RPBE gives Na2GaAlO4 [C2/m, monoclinic] an energy of formation of -2.06 eV/atom. PBE+D3(BJ) gives BiSbTe4 [P-6m2] an energy of formation of 0.05 eV/atom.